DFT results

DFT (PBEsol) run on La2FeAlO6 [Fm-3m] (remark: doubtful) finished: magnetization M = 0.10 μB/atom
DD-RSH-CAM run on BaSiS3 [C2/m, #12] finished: theoretical direct gap Eg,dir = 4.877 eV